## Mg₂PtAl₃ (P6₃/mmc, hexagonal)
DFT (r2SCAN) results
main component V_zz of the EFG tensor at Al: 1.42 ×10²¹ V/m²
quadrupole asymmetry parameter for aluminum: 0.19
Al quadrupolar coupling constant C_Q (absolute value): 5.03 MHz
Al NQR frequency ν_NQR (highest line): 1.50 MHz

## UVN₂ (Pnma, orthorhombic)
DFT (r2SCAN) results
elastic constant C44: 130 GPa
elastic constant C55: 144 GPa
elastic constant C66: 136 GPa

## Ca₂Pd₄Sn₃Bi (P-4m2, tetragonal)
DFT (r2SCAN) results
number of 4d electrons per palladium atom in filled states: 9.4
occupied Pd 4d band centre relative to E_F: -3.29 eV
number of 5s electrons per tin atom in filled states: 1.5
occupied Sn 5s band centre relative to E_F: -7.58 eV
number of 5p electrons per tin atom in filled states: 3.0
occupied Sn 5p band centre relative to E_F: -2.87 eV

## Ca₃IrCu₂ (Pnma, orthorhombic)
DFT (r2SCAN) results
Ir–Cu nearest-neighbor distance: 2.44 Å
Ca–Ir nearest-neighbor distance: 2.91 Å